Computed values

compound; space group; method; remark; excess enthalpy over a mechanical mixture of I-42d CdSiAs2 and I-42d CdSiN2 [meV atom⁻¹]
orthorhombic As1 Cd1 N1 Si1; #24; HISS; doubtful: it includes the strain energy of another functional's geometry; 218.7
Cd2Si2AsN3; C2; MS-B86bl; doubtful: it includes the strain energy of another functional's geometry; 115.0
monoclinic As3 Cd2 N1 Si2; #5; HISS; doubtful: it includes the strain energy of another functional's geometry; 119.3